DFT results

compound	system	theory	remark	AEA (anion consists of loosely bound fragments) [eV]
gaseous AlH3(PMe3)	name: trihydrido(trimethylphosphine)aluminium	B2GP-PLYP-D3(BJ)//ωB97X-D3(BJ)	not checked against measurements; the ion is at best metastable; a dipole-bound anion wouldn't show in this basis	-0.62